Simulation summary

With r2SCAN+rVV10, we obtain for an unsupported 4-cation-layer slab model of the rutile (P42/mnm) TiO<sub>2</sub> (110) surface (2×1 cell, with 2 × (O replaced by 2 F) on each face per 38 Å² cell) (remark: not checked against measurements; these methods wrongly put other TiO2 phases below rutile) an energy relative to the bulk rutile (P42/mnm) phase and free HF and H2O at 0 K of -112.0 meV per cation.